DFT results

* Si (space group Fd-3m), (110)[1-10] shear loading, all other σ<sub>ij</sub> = 0: r2SCAN meta-GGA E<sub>strain</sub> at shear strain γ = 21% 137.6 meV atom⁻¹, E<sub>strain</sub> at shear strain γ = 24.5% 181.0 meV atom⁻¹, E<sub>strain</sub> at shear strain γ = 28% 227.4 meV atom⁻¹, E<sub>strain</sub> at shear strain γ = 31.5% 276.2 meV atom⁻¹, E<sub>strain</sub> at shear strain γ = 35% 326.3 meV atom⁻¹, E<sub>strain</sub> at shear strain γ = 38.5% 377.2 meV atom⁻¹